Task: estimate the r²SCAN+rVV10 result for NaUCl6 [R3].
Answer: mean atomic volume 29 Å3/atom

Task: estimate the r2SCAN result for the (110) facet of MnCo3 [Fm-3m].
Answer: meta-GGA (r2SCAN) adsorption energy for *O -0.913 eV

Q: What does r2SCAN give for ScTa4C5 [R-3m]?
A: The E_f is -0.8 eV atom⁻¹.

Q: What does r2SCAN give for Fe3Co3Ge2 [Pmmm]?
A: The magnetization M is 1.4 μ_B/atom.

Q: What does r2SCAN give for EuGaSi [P-6m2]?
A: The calculated band-gap energy is 0.0 eV.

Task: estimate the PBEsol result for the (10-10) facet of HfTi3 [P6_3/mmc].
Answer: work function φ 3.9 eV

Task: estimate the r2SCAN result for the (131) facet of VCr2C [Cmcm] (spin polarisation off).
Answer: E_surf 3.2 J/m^2

Q: What does r2SCAN give for Pt2Ag [Pnma]?
A: The mean atomic volume is 16 Å3/atom.

Task: estimate the the study of a defect (r²SCAN, against HSE06's band edges) result for interstitial O in Mg9Si5 [P63/m].
Answer: defect formation energy at mid-gap under the most favorable growth conditions 1.51 eV and energy to form the interstitial from its elemental reservoir at a mid-gap Fermi level -4.13 eV

Q: What does r²SCAN+rVV10 give for Pr5CoSb2 [Pnma]?
A: The shear modulus G is 32 GPa and the Young's modulus (Y) is 80 GPa.

Task: estimate the RPBE result for Cu7Ag [Pmmm] (remark: relaxed again to a volume 8% larger than its try's).
Answer: E_ads(H) from RPBE -0.06 eV

Q: What does r2SCAN give for rhombohedral LaAlO3 [R-3c]?
A: The shear modulus G is 110 GPa and the Young's modulus (Y) is 280 GPa.

Q: What does r2SCAN give for the (210) facet of Sc5Ir4Si10 [P4/mbm]?
A: The E_surf is 1.7 J/m^2.

Q: What does HSE06 give for SrYScTe4 [P2/m]?
A: The calculated band-gap energy is 1.1 eV.

Q: What does G0W0@r²SCAN (with r²SCAN's spin-orbit coupling added) give for KSbO3 [Fd-3m]?
A: The calculated min. direct gap (G0W0, incl. SOC) is 4.32 eV and the calculated G0W0+SOC direct–fundamental gap difference is 0.29 eV.

Q: What does the study of a defect (r²SCAN, against HSE06's band edges, with one trapped carrier's self-interaction removed) give for a Ca dopant on a La site in La2MgO4 [Cmce]?
A: The dopant defect formation energy with EF at the centre of the gap is -0.02 eV.

Q: What does r²SCAN+rVV10 give for Ag2InBS4 [I-4]?
A: The crystallographic density Dx is 4.89 g/cm3, the energy above the lowest-energy combination of other phases is 13 meV per atom and the cohesive energy (E_coh) is 3.89 eV atom⁻¹.

Q: What does r2SCAN give for HfTa2N4 [C2/m]?
A: The crystallographic density Dx is 11.68 g/cm3, the energy above the lowest-energy combination of other phases is 60 meV per atom, the cohesive energy (E_coh) is 7.35 eV atom⁻¹ and the total density of states (TDOS) at EF is 0.34 per eV per atom.

Q: What does r2SCAN give for the neutral Ag vacancy in AgSbS [Pnma]?
A: The change in net magnetic moment per vacancy is 0.00 μB.

Q: What does r²SCAN+rVV10 give for 2H-SnS2 [P-3m1]?
A: The calculated smallest direct bandgap minus fundamental bandgap of an isolated layer is 0.26 eV, the ionisation energy of a free-standing layer is 7.11 eV, the vacuum level difference across the freestanding monolayer is 0.00 eV, the calculated band gap increase from bulk to freestanding monolayer is 0.22 eV and the areal magnetization of an isolated monolayer is 0 μB per nm².

Task: estimate the the study of doping limits (r²SCAN+rVV10, against HSE06's band edges) result for Sn4Se3S [Pmn2_1].
Answer: n-type doping limit (E_CBM − EF) 0.325 eV and p-type pinning energy relative to the VBM -0.52 eV

Task: estimate the HSE06+D3 result for TiSnS3 [Pnma].
Answer: calculated minimum direct energy gap 0.61 eV, calculated SOC-corrected band gap 0.59 eV, crystallographic density Dx 4.35 g/cm3 and energy above the lowest-energy combination of other phases 8 meV per atom

Q: What does r2SCAN give for the (110) surface of PdPt6Sb [Fm-3m]?
A: The E_surf is 1.6 J/m^2.

Q: What does r²SCAN+U give for alpha-Mn2O3 [Pbca]?
A: The E_f is -2.0 eV atom⁻¹.
As measured, it has a formation enthalpy of -958 kJ/mol (orthorhombic).

Q: What does r2SCAN give for the (100) facet of TiO(SO4) [Pnma]?
A: The E_surf is 0.5 J/m^2.

Q: What does r²SCAN+U give for the neutral O vacancy in ZnMnSiO4 [R-3] (O-rich)?
A: The formation energy is 5.3 eV.

Task: estimate the HSE06 result for CaSb2Te4 [R-3m].
Answer: calculated minimum direct energy gap 1.40 eV, calculated SOC-corrected band gap 0.96 eV, crystallographic density Dx 5.34 g/cm3 and energy above the lowest-energy combination of other phases 41 meV per atom

Task: estimate the HSE06 result for Ca3(BO3)P [P6_3/mmc].
Answer: calculated band-gap energy 3.3 eV

Q: What does r2SCAN give for interstitial O in Lu2Ru2O7 [Fd-3m] (remark: may include the filling of a band)?
A: The binding energy Eb of one inserted O atom is -1.69 eV.

Task: estimate the r2SCAN result for NiPtSn4 [P4/mmm].
Answer: E_f -0.3 eV atom⁻¹

Task: estimate the r2SCAN result for the (110) facet of wurtz-stannite Cu2ZnSiS4.
Answer: E_surf 0.3 J/m^2

Task: estimate the r2SCAN result for Ag3SnTe4 [I-42m] (elements: metals).
Answer: formation energy of the most stable exchange antisite pair 0.70 eV